Calculated properties

When MgPd₂Cu [Fm3̄m, No. 225] is calculated with EAM (force field), the single-crystal elastic constant C11 is 124.4 GPa, the single-crystal elastic constant C12 is 133.5 GPa and the single-crystal elastic constant C44 is 49.53 GPa. When In₂CuAu₃Sn₃ [P3m1, No. 156] is calculated with PET-MAD-S 1.6 (machine-learned potential), the single-crystal elastic constant C11 is 95.90 GPa, the single-crystal elastic constant C12 is 65.01 GPa, the single-crystal elastic constant C13 is 58.16 GPa, the single-crystal elastic constant C33 is 92.19 GPa and the single-crystal elastic constant C44 is -11.91 GPa. When YAgAl4Ge2 [R-3m] is calculated with SevenNet-0 (machine-learned potential), the single-crystal elastic constant C11 is 95.19 GPa, the single-crystal elastic constant C12 is 67.69 GPa, the single-crystal elastic constant C13 is 70.27 GPa, the single-crystal elastic constant C33 is 105.1 GPa and the single-crystal elastic constant C44 is 0.99 GPa. We ran SevenNet-l3i5+D3(BJ) (machine-learned potential) on Sr3Nb2O8 [R-3m] and found that its single-crystal elastic constant C11 is 97.47 GPa, its single-crystal elastic constant C12 is 44.52 GPa, its single-crystal elastic constant C13 is 70.85 GPa, its single-crystal elastic constant C33 is 206.4 GPa, its single-crystal elastic constant C44 is -10.55 GPa and its frequency of the highest optical mode at Γ in the computed cell is 865.6 1/cm. When Pd3CuGa2 [P4/mmm] is calculated with MACE-MPA-0 (machine-learned potential), the single-crystal elastic constant C11 is 133.9 GPa, the single-crystal elastic constant C12 is 153.2 GPa, the single-crystal elastic constant C13 is 116.7 GPa, the single-crystal elastic constant C33 is 198.3 GPa and the single-crystal elastic constant C44 is 44.97 GPa. We ran SevenNet-0 (machine-learned potential) on Rb₅CuSb₂ [R3̄m, No. 166] and found that its single-crystal elastic constant C11 is 28.86 GPa, its single-crystal elastic constant C12 is 13.37 GPa, its single-crystal elastic constant C13 is 9.27 GPa, its single-crystal elastic constant C33 is 30.65 GPa, its single-crystal elastic constant C44 is -0.31 GPa and its frequency of the highest optical mode at Γ in the computed cell is 235.9 1/cm. We ran PET-MAD-S 1.6 (machine-learned potential) on ZrAu₂Ga [Fm3̄m, No. 225] and found that its single-crystal elastic constant C11 is 113.4 GPa, its single-crystal elastic constant C12 is 123.5 GPa and its single-crystal elastic constant C44 is 6.21 GPa. When TaAuAg [P4/nmm] is calculated with EAM (force field), the single-crystal elastic constant C11 is 188.2 GPa, the single-crystal elastic constant C12 is 34.40 GPa, the single-crystal elastic constant C13 is 100.9 GPa, the single-crystal elastic constant C33 is 134.0 GPa and the single-crystal elastic constant C44 is 38.67 GPa. We ran SevenNet-0 (machine-learned potential) on Tl₂MnSnCl₆ [R3̄, No. 148] (remark: not the ground state) and found that its single-crystal elastic constant C11 is 34.37 GPa, its single-crystal elastic constant C12 is 35.44 GPa, its single-crystal elastic constant C13 is 20.86 GPa, its single-crystal elastic constant C33 is 33.50 GPa and its single-crystal elastic constant C44 is -8.21 GPa. When Co2WSi2 [Fmmm] is calculated with SevenNet-l3i5 (machine-learned potential), the single-crystal elastic constant C11 is 203.5 GPa, the single-crystal elastic constant C12 is 272.8 GPa, the single-crystal elastic constant C13 is 171.9 GPa, the single-crystal elastic constant C33 is 328.9 GPa and the single-crystal elastic constant C44 is 16.35 GPa. When KCoCl₃ [P6₃/mmc, No. 194] is calculated with MACE-MPA-0 (machine-learned potential), the single-crystal elastic constant C11 is 40.06 GPa, the single-crystal elastic constant C12 is 16.42 GPa, the single-crystal elastic constant C13 is 8.94 GPa, the single-crystal elastic constant C33 is 42.24 GPa and the single-crystal elastic constant C44 is 0.08 GPa. When CoIn₈ [P6̄2m, No. 189] is calculated with PET-OMat-S (machine-learned potential), the single-crystal elastic constant C11 is 34.19 GPa, the single-crystal elastic constant C12 is 35.67 GPa, the single-crystal elastic constant C13 is 27.63 GPa, the single-crystal elastic constant C33 is 47.42 GPa and the single-crystal elastic constant C44 is 10.53 GPa. We ran EAM (force field) on Zr₃Ag₅ [P4/mmm, No. 123] (remark: doubtful: it relaxed to a cell whose proportions differ from the given one's by over 8%) and found that its single-crystal elastic constant C11 is 96.21 GPa, its single-crystal elastic constant C12 is 100.6 GPa, its single-crystal elastic constant C13 is 93.99 GPa, its single-crystal elastic constant C33 is 117.2 GPa and its single-crystal elastic constant C44 is 48.82 GPa. When NbNO [I4₁md, No. 109] is calculated with DFT (r2SCAN) (remark: doubtful: two programs disagree under PBEsol), the single-crystal elastic constant C11 is 436.1 GPa, the Hill-averaged Poisson ratio is 0.354 and the longitudinal sound velocity vl (polycrystalline) is 7.399 km/s. When LuBiO₄ [I4₁/a, No. 88] is calculated with DFT-PBEsol (remark: doubtful: the cell is unstable against strain in DFT), the single-crystal elastic constant C11 is 282.6 GPa, the single-crystal elastic constant C12 is 119.8 GPa, the single-crystal elastic constant C13 is 72.21 GPa, the single-crystal elastic constant C33 is 229.1 GPa and the single-crystal elastic constant C44 is 25.15 GPa. When BaRhB [P4/nmm] is calculated with PET-OMat-S (machine-learned potential), the single-crystal elastic constant C11 is 128.6 GPa, the single-crystal elastic constant C12 is 30.24 GPa, the single-crystal elastic constant C13 is -0.45 GPa, the single-crystal elastic constant C33 is -0.39 GPa and the single-crystal elastic constant C44 is 0.30 GPa.